Computed values

[DFT (r2SCAN)] Ca₄AuSn₃ intermetallic in Pmm2: average interband ε₂ between 800 and 2500 nm = 16
[DFT (r2SCAN)] Hf₂NiPd₃Al₂ intermetallic in P3m1: average interband ε₂ between 800 and 2500 nm = 22